{"compound": "Hf in place of one Ni atom 4.4 Å below the Ni-terminated δ-Ni2Si(100) surface", "system": "axes b < a < c", "method": "BEEF-vdW on rescaled rev-vdW-DF2 geometries", "remark": "the same calculation in rev-vdW-DF2 missed its lab check on pure metals; the clean slab may be magnetic", "substitution energy (Hf taken from solid Hf, Ni returned to ferromagnetic solid Ni) [eV]": 0.52}
{"compound": "In substituting for one Cu atom at a depth of 5.4 Å in Cu(100)", "method": "BEEF-vdW on rescaled rev-vdW-DF2 geometries", "remark": "the same calculation in rev-vdW-DF2 missed its lab check on pure metals", "substitution energy (In taken from gaseous InH3 minus 3/2 H2, Cu returned to solid Cu) [eV]": -1.69}
{"compound": "B in place of one Si atom in the top plane of the Co/Si-terminated CoSi2(110) surface", "method": "r²SCAN+rVV10 on rescaled rev-vdW-DF2 geometries", "remark": "the same calculation in rev-vdW-DF2 missed its lab check on pure metals", "substitution energy (B taken from gaseous BH3 minus 3/2 H2, Si returned to solid Si) [eV]": 0.18, "segregation energy (from the like site 3.8 Å deep, negative if this site is favored) [eV]": -0.31}
{"compound": "Mg in place of one Nb atom 1.2 Å below the Si-terminated NbSi2(10-12) surface", "method": "BEEF-vdW on rescaled rev-vdW-DF2 geometries", "remark": "the same calculation in rev-vdW-DF2 missed its lab check on pure metals", "substitution energy (Mg taken from solid Mg, Nb returned to solid Nb) [eV]": 1.15, "segregation energy (from the like site 4.1 Å deep, negative if this site is favored) [eV]": -1.82}
{"compound": "Mg substituting for Ta in amorphous TaN", "system": "arithmetic mean over sites", "method": "r2SCAN", "remark": "not checked against measurements; a learned potential made the glass", "substitution energy (against bulk Mg and bulk Ta) [eV]": 0.44}
{"compound": "Zr_Si in NiSi2(111) (Si termination, depth 1.4 Å)", "method": "RPBE on rescaled rev-vdW-DF2 geometries", "remark": "the same calculation in rev-vdW-DF2 missed its lab check on pure metals; a host atom moved far off its site", "substitution energy (Zr taken from solid Zr, Si returned to solid Si) [eV]": 0.36, "segregation energy (from the like site 4.6 Å deep, negative if this site is favored) [eV]": 0.23}
{"compound": "N in place of one Al atom in the top plane of the Al/Sc-terminated Al3Sc(111) surface", "system": "N relaxes off the site", "method": "rev-vdW-DF2", "remark": "this method missed its lab check on pure metals", "substitution energy (N taken from gaseous NH3 minus 3/2 H2, Al returned to solid Al) [eV]": 0.27, "segregation energy (from the like site 4.9 Å deep, negative if this site is favored) [eV]": -0.51}
{"compound": "Ni substituting for one Si atom 4.2 Å beneath the Ru/Si-terminated (110) surface of CsCl-type RuSi", "method": "BEEF-vdW on rescaled rev-vdW-DF2 geometries", "remark": "the same calculation in rev-vdW-DF2 missed its lab check on pure metals", "substitution energy (Ni taken from ferromagnetic solid Ni, Si returned to solid Si) [eV]": 1.34}
{"compound": "Mo substituting for one Ru atom in the first layer of the Ru(10-10) surface", "method": "r²SCAN+rVV10 on rescaled rev-vdW-DF2 geometries", "remark": "the same calculation in rev-vdW-DF2 missed its lab check on pure metals", "substitution energy (Mo taken from solid Mo, Ru returned to solid Ru) [eV]": -0.36, "segregation energy (from the like site 4.6 Å deep, negative if this site is favored) [eV]": -0.12}
{"compound": "one tantalum atom replacing silicon in the outermost plane of the silicon-terminated (111) face of TiSi2 in the C54 structure", "system": "c > b > a cell setting", "method": "rev-vdW-DF2", "remark": "this method missed its lab check on pure metals; the clean surface is partly reconstructed", "substitution energy (Ta taken from solid Ta, Si returned to solid Si) [eV]": 1.97, "segregation energy (from the like site 4.4 Å deep, negative if this site is favored) [eV]": 0.44}
{"compound": "Rh(211) (stepped surface) with B on one top-plane Rh site", "system": "off-site relaxation of B", "method": "r²SCAN+rVV10 on rescaled rev-vdW-DF2 geometries", "remark": "the same calculation in rev-vdW-DF2 missed its lab check on pure metals; the slab may have a lower magnetic state", "substitution energy (B taken from gaseous BH3 minus 3/2 H2, Rh returned to solid Rh) [eV]": -1.73, "segregation energy (from the like site 4.5 Å deep, negative if this site is favored) [eV]": -1.89}
{"compound": "NiAl(110) slab with one Sc atom substituted at the Ni site 4.2 Å below its Al/Ni-terminated surface", "method": "RPBE on rescaled rev-vdW-DF2 geometries", "remark": "the same calculation in rev-vdW-DF2 missed its lab check on pure metals", "substitution energy (Sc taken from solid Sc, Ni returned to ferromagnetic solid Ni) [eV]": 1.86}